Computed values

When Tl2Ni3S4 (Fmmm) is calculated with r2SCAN meta-GGA, the Tl 6s orbital occupancy per atom is 1.9, the centre of gravity of the occupied Tl 6s states with respect to the top of the valence band is -5.02 eV, the Tl 6p orbital occupancy per atom is 1.0, the Ni 3d orbital occupancy per atom is 8.7, the centre of gravity of the occupied Ni 3d states with respect to the top of the valence band is -1.63 eV and the S 3p orbital occupancy per atom is 4.6.
We ran r2SCAN meta-GGA on La8Ag2In (C2/m) and found that its La 5d orbital occupancy per atom is 2.3, its lanthanum 5d band centre (filled states only, Fermi level at zero) is -1.05 eV, its La 4f orbital occupancy per atom is 0.1, its lanthanum 4f band centre (filled states only, Fermi level at zero) is -0.75 eV, its Ag 4d orbital occupancy per atom is 9.7 and its silver 4d band centre (filled states only, Fermi level at zero) is -4.99 eV.
We ran r2SCAN meta-GGA on Sr4CdTl3 (I4/mmm) and found that its Cd 4d orbital occupancy per atom is 10, its cadmium 4d band centre (filled states only, Fermi level at zero) is -8.99 eV, its Tl 6s orbital occupancy per atom is 1.7, its thallium 6s band centre (filled states only, Fermi level at zero) is -6.47 eV, its Tl 6p orbital occupancy per atom is 2.9 and its thallium 6p band centre (filled states only, Fermi level at zero) is -1.10 eV.
We ran r2SCAN+rVV10 on C8H11Cl3CuN4O3 (P-1) and found that its N 2p orbital occupancy per atom is 3.3, its centre of gravity of the occupied N 2p states with respect to the top of the valence band is -6.00 eV, its H 1s orbital occupancy per atom is 0.5, its centre of gravity of the occupied H 1s states with respect to the top of the valence band is -6.84 eV, its Cl 3p orbital occupancy per atom is 5.6 and its centre of gravity of the occupied Cl 3p states with respect to the top of the valence band is -1.86 eV.
We ran r2SCAN meta-GGA on Mg8Ni2Pt (C2/m) and found that its Ni 3d orbital occupancy per atom is 9.2, its nickel 3d band centre (filled states only, Fermi level at zero) is -1.47 eV, its Pt 5d orbital occupancy per atom is 9.5 and its platinum 5d band centre (filled states only, Fermi level at zero) is -3.39 eV.
We ran r2SCAN+rVV10 on YInTe2 (R3m) and found that its Y 4d orbital occupancy per atom is 1.9, its In 5s orbital occupancy per atom is 1.9, its centre of gravity of the occupied In 5s states with respect to the top of the valence band is -4.26 eV, its In 5p orbital occupancy per atom is 1.1, its Te 5s orbital occupancy per atom is 1.7 and its centre of gravity of the occupied Te 5s states with respect to the top of the valence band is -11.63 eV.
When Y2InGe2 (Cmmm) is calculated with r2SCAN meta-GGA, the Ge 4s orbital occupancy per atom is 1.3, the germanium 4s band centre (filled states only, Fermi level at zero) is -9.22 eV, the Ge 4p orbital occupancy per atom is 2.9 and the germanium 4p band centre (filled states only, Fermi level at zero) is -3.54 eV.
We ran r2SCAN meta-GGA on Pd3Pt12Cu (P4/mmm) and found that its Pd 4d orbital occupancy per atom is 9.2, its palladium 4d band centre (filled states only, Fermi level at zero) is -2.84 eV, its Pt 5d orbital occupancy per atom is 8.9, its platinum 5d band centre (filled states only, Fermi level at zero) is -3.33 eV, its Cu 3d orbital occupancy per atom is 9.7 and its copper 3d band centre (filled states only, Fermi level at zero) is -2.17 eV.
When Nb3N2 (R-3c) is calculated with r2SCAN meta-GGA, the Nb 4d orbital occupancy per atom is 3.8, the niobium 4d band centre (filled states only, Fermi level at zero) is -3.43 eV, the N 2p orbital occupancy per atom is 4.0 and the nitrogen 2p band centre (filled states only, Fermi level at zero) is -6.25 eV.
We ran r2SCAN meta-GGA on Ba3PtIn3 (C2/m) and found that its Ba 5p orbital occupancy per atom is 6.0, its barium 5p band centre (filled states only, Fermi level at zero) is -14.08 eV, its Pt 5d orbital occupancy per atom is 9.2, its platinum 5d band centre (filled states only, Fermi level at zero) is -2.95 eV, its In 5s orbital occupancy per atom is 1.5 and its indium 5s band centre (filled states only, Fermi level at zero) is -5.14 eV.
We ran r2SCAN+rVV10 on C18H12N2O2Pt (P21/c) and found that its N 2p orbital occupancy per atom is 3.2, its centre of gravity of the occupied N 2p states with respect to the top of the valence band is -6.28 eV, its H 1s orbital occupancy per atom is 0.6, its centre of gravity of the occupied H 1s states with respect to the top of the valence band is -6.70 eV, its Pt 5d orbital occupancy per atom is 8.3 and its centre of gravity of the occupied Pt 5d states with respect to the top of the valence band is -2.38 eV.
When Ba5La3Ga4O16 (P1) is calculated with r2SCAN meta-GGA, the Ga 4s orbital occupancy per atom is 0.5, the gallium 4s band centre (filled states only, Fermi level at zero) is -4.58 eV, the Ga 4p orbital occupancy per atom is 0.8, the gallium 4p band centre (filled states only, Fermi level at zero) is -2.49 eV, the O 2p orbital occupancy per atom is 5.0 and the oxygen 2p band centre (filled states only, Fermi level at zero) is -1.29 eV.
When BaLa3In4 (Pmma) is calculated with r2SCAN meta-GGA, the In 5s orbital occupancy per atom is 1.3, the indium 5s band centre (filled states only, Fermi level at zero) is -5.21 eV, the In 5p orbital occupancy per atom is 2.1 and the indium 5p band centre (filled states only, Fermi level at zero) is -1.39 eV.
When TiNb14Pt (Cmmm) is calculated with r2SCAN meta-GGA, the Ti 3d orbital occupancy per atom is 2.8, the titanium 3d band centre (filled states only, Fermi level at zero) is -1.28 eV, the Nb 4d orbital occupancy per atom is 4.2, the niobium 4d band centre (filled states only, Fermi level at zero) is -1.74 eV, the Pt 5d orbital occupancy per atom is 8.7 and the platinum 5d band centre (filled states only, Fermi level at zero) is -4.27 eV.
When TlMo2O2Cl7 (P-1) is calculated with r2SCAN+U+rVV10, the Tl 6s orbital occupancy per atom is 2.0, the centre of gravity of the occupied Tl 6s states with respect to the top of the valence band is -2.91 eV, the Tl 6p orbital occupancy per atom is 0.5, the centre of gravity of the occupied Tl 6p states with respect to the top of the valence band is -2.46 eV, the Mo 4d orbital occupancy per atom is 3.8 and the centre of gravity of the occupied Mo 4d states with respect to the top of the valence band is -4.03 eV.
When Zr2CuGe (P21/m) is calculated with r2SCAN meta-GGA, the Zr 4d orbital occupancy per atom is 3.1, the zirconium 4d band centre (filled states only, Fermi level at zero) is -1.69 eV, the Cu 3d orbital occupancy per atom is 9.6, the copper 3d band centre (filled states only, Fermi level at zero) is -3.55 eV, the Ge 4s orbital occupancy per atom is 1.4 and the germanium 4s band centre (filled states only, Fermi level at zero) is -8.95 eV.
We ran r2SCAN+rVV10 on Sr2Ca4Bi3F2 (I4/mmm) and found that its Bi 6s orbital occupancy per atom is 1.8, its bismuth 6s band centre (filled states only, Fermi level at zero) is -11.75 eV, its Bi 6p orbital occupancy per atom is 4.9, its bismuth 6p band centre (filled states only, Fermi level at zero) is -3.22 eV, its F 2p orbital occupancy per atom is 5.8 and its fluorine 2p band centre (filled states only, Fermi level at zero) is -8.96 eV.
When LaAlIrO6 (P-31c) is calculated with r2SCAN meta-GGA, the Ir 5d orbital occupancy per atom is 6.0, the centre of gravity of the occupied Ir 5d states with respect to the top of the valence band is -4.93 eV, the O 2p orbital occupancy per atom is 4.9 and the centre of gravity of the occupied O 2p states with respect to the top of the valence band is -3.04 eV.
We ran r2SCAN meta-GGA on CrPd5 (P-62m) and found that its Cr 3d orbital occupancy per atom is 4.7, its chromium 3d band centre (filled states only, Fermi level at zero) is -1.81 eV, its Pd 4d orbital occupancy per atom is 9.3 and its palladium 4d band centre (filled states only, Fermi level at zero) is -2.66 eV.
We ran r2SCAN+rVV10 on C19H12F5NO2S (P-1) and found that its C 2p orbital occupancy per atom is 2.7, its centre of gravity of the occupied C 2p states with respect to the top of the valence band is -5.12 eV, its H 1s orbital occupancy per atom is 0.7, its centre of gravity of the occupied H 1s states with respect to the top of the valence band is -5.77 eV, its O 2p orbital occupancy per atom is 4.8 and its centre of gravity of the occupied O 2p states with respect to the top of the valence band is -3.86 eV.
When La2Au7Al3 (P2/m) is calculated with r2SCAN meta-GGA, the Al 3p orbital occupancy per atom is 2.5 and the aluminum 3p band centre (filled states only, Fermi level at zero) is -3.63 eV.
We ran r2SCAN meta-GGA on TiRhPdSn (I-4m2) and found that its Ti 3d orbital occupancy per atom is 2.8, its titanium 3d band centre (filled states only, Fermi level at zero) is -2.33 eV, its Rh 4d orbital occupancy per atom is 8.4, its rhodium 4d band centre (filled states only, Fermi level at zero) is -2.93 eV, its Pd 4d orbital occupancy per atom is 9.3 and its palladium 4d band centre (filled states only, Fermi level at zero) is -3.99 eV.
When Ta2Ni9Al (P4/mmm) is calculated with r2SCAN meta-GGA, the Ta 5d orbital occupancy per atom is 4.1, the tantalum 5d band centre (filled states only, Fermi level at zero) is -4.23 eV, the Ni 3d orbital occupancy per atom is 8.8, the nickel 3d band centre (filled states only, Fermi level at zero) is -2.80 eV, the Al 3p orbital occupancy per atom is 2.6 and the aluminum 3p band centre (filled states only, Fermi level at zero) is -4.56 eV.
We ran r2SCAN meta-GGA on BaCu4Ge2 (Cmmm) and found that its Ba 5p orbital occupancy per atom is 6.0, its barium 5p band centre (filled states only, Fermi level at zero) is -13.62 eV, its Cu 3d orbital occupancy per atom is 9.7, its copper 3d band centre (filled states only, Fermi level at zero) is -3.15 eV, its Ge 4s orbital occupancy per atom is 1.7 and its germanium 4s band centre (filled states only, Fermi level at zero) is -8.50 eV.
We ran r2SCAN meta-GGA on Na2PbP2O7 (P-1) and found that its O 2p orbital occupancy per atom is 5.0 and its centre of gravity of the occupied O 2p states with respect to the top of the valence band is -2.77 eV.
When Zr2SbSe6 (C2/m) is calculated with r2SCAN+rVV10, the Zr 4d orbital occupancy per atom is 2.7, the Sb 5s orbital occupancy per atom is 1.7, the antimony 5s band centre (filled states only, Fermi level at zero) is -9.21 eV, the Sb 5p orbital occupancy per atom is 2.5, the Se 4p orbital occupancy per atom is 4.5 and the selenium 4p band centre (filled states only, Fermi level at zero) is -2.47 eV.
When Cu8Ga2Al (C2/m) is calculated with r2SCAN meta-GGA, the Cu 3d orbital occupancy per atom is 9.7, the copper 3d band centre (filled states only, Fermi level at zero) is -3.50 eV, the Ga 4s orbital occupancy per atom is 1.3, the gallium 4s band centre (filled states only, Fermi level at zero) is -7.18 eV, the Ga 4p orbital occupancy per atom is 2.7 and the gallium 4p band centre (filled states only, Fermi level at zero) is -4.27 eV.
When MgMnCm2O6 (P21/c) is calculated with r2SCAN+U, the O 2p orbital occupancy per atom is 5.0 and the centre of gravity of the occupied O 2p states with respect to the top of the valence band is -2.73 eV.
When KGdPo2 (R-3m) is calculated with r2SCAN+rVV10, the K 3p orbital occupancy per atom is 6.0, the centre of gravity of the occupied K 3p states with respect to the top of the valence band is -14.12 eV, the Gd 5d orbital occupancy per atom is 1.8, the centre of gravity of the occupied Gd 5d states with respect to the top of the valence band is -2.16 eV, the Gd 4f orbital occupancy per atom is 7.1 and the centre of gravity of the occupied Gd 4f states with respect to the top of the valence band is -5.45 eV.
When C10H16Cl2Si2 (P21/c) is calculated with r2SCAN+rVV10, the Si 3p orbital occupancy per atom is 1.9, the C 2p orbital occupancy per atom is 3.4, the H 1s orbital occupancy per atom is 0.8, the centre of gravity of the occupied H 1s states with respect to the top of the valence band is -5.28 eV, the Cl 3p orbital occupancy per atom is 5.4 and the centre of gravity of the occupied Cl 3p states with respect to the top of the valence band is -1.85 eV.
When In4SnBi4 (I4/m) is calculated with r2SCAN+rVV10, the In 5s orbital occupancy per atom is 1.4, the indium 5s band centre (filled states only, Fermi level at zero) is -4.55 eV, the In 5p orbital occupancy per atom is 1.7, the Sn 5s orbital occupancy per atom is 1.6, the tin 5s band centre (filled states only, Fermi level at zero) is -6.44 eV and the Sn 5p orbital occupancy per atom is 2.2.
When Ce5Ru3Al2 (R3) is calculated with r2SCAN meta-GGA, the Al 3p orbital occupancy per atom is 1.9 and the aluminum 3p band centre (filled states only, Fermi level at zero) is -2.24 eV.